First-principles data

Q: What does HISS give for Y<sub>2</sub>CuGa (Fm-3m)?
A: The K<sub>0</sub> is 72 GPa.

Task: estimate the r2SCAN+D3(BJ)-ATM result for K<sub>3</sub>InNb<sub>2</sub>O<sub>8</sub> (P-3m1) (remark: without LO-TO splitting).
Answer: highest phonon wavenumber at q = 0 (without LO–TO splitting) 905 cm^-1

Task: estimate the PET-MAD-S 1.6 (machine-learned potential) result for Ge4SSe3 (R-3m) (remark: without LO-TO splitting).
Answer: highest phonon wavenumber at q = 0 (without LO–TO splitting) 237 cm^-1

Q: What does PET-OMAD-S+D3(BJ) (machine-learned potential) give for Mg<sub>3</sub>ZnO<sub>4</sub> (Pmmm) ([010] axis strained uniaxially by -2%)?
A: The ΔE vs. the undeformed cell is 3.182 meV atom⁻¹ and the uniaxial stress σ (positive in tension) is -5.669 GPa.